Simulation summary

Calculations on CoRuSi<sub>2</sub>Zr<sub>2</sub> (space group C2/m, no. 12) with HSE06 hybrid DFT (remark: doubtful: it includes the strain energy of another functional's geometry) yield a ΔE<sub>mix</sub> vs. Cmcm ZrCoSi and Cmcm ZrRuSi of -11.21 meV/atom.